Simulation summary

r²SCAN gives K₂AgCrCl₆ (#164) a magnetization μ_0M (r2SCAN) of 0.00 T.

r²SCAN predicts that FeOsCl₈ (#15) has a magnetization μ_0M (r2SCAN) of 0.00 T.

r²SCAN predicts that HgTcF₆ (#83) has a magnetization μ_0M (r2SCAN) of 0.00 T.

r²SCAN gives MnNi (#62) a magnetization μ_0M (r2SCAN) of 0.00 T.

r²SCAN predicts that Cs2KCrCl6 (Fm-3m) has a magnetization μ_0M (r2SCAN) of 0.00 T.

r²SCAN predicts that FeMoF₆ (#83) has a magnetization μ_0M (r2SCAN) of 0.00 T.

r²SCAN predicts that Pb₂Fe₂O₅ (#139) has a magnetization μ_0M (r2SCAN) of 0.00 T.

r²SCAN gives Cs₂NaFeF₆ (#225) a magnetization μ_0M (r2SCAN) of 0.00 T.

r²SCAN gives Ta2Mn3Ni (P4/mmm) a magnetization μ_0M (r2SCAN) of 0.63 T.

r²SCAN gives ZnReF₆ (#83) a magnetization μ_0M (r2SCAN) of 0.00 T.

r²SCAN predicts that Ca₃FeRhO₆ (#167) has a magnetization μ_0M (r2SCAN) of 0.00 T.

r²SCAN predicts that TaCo₂RhH (#123) has a magnetization μ_0M (r2SCAN) of 0.21 T.